r²SCAN gives LaYAgAl in P4mm, #99 a cell length a of 3.626 angstrom, a lattice constant c of 7.794 angstrom, a ρ of 5.878 g/cm3, an avg. NN distance rNN of 3.135 angstrom and a shortest interatomic distance d_min of 3.055 angstrom.
r²SCAN predicts that a neutral Pd vacancy in Sc3Pd2In3 in P-62m (24-atom cell) has a density of states N(E) averaged over approximately EF ± 0.4 eV of 0.599 states/eV per atom.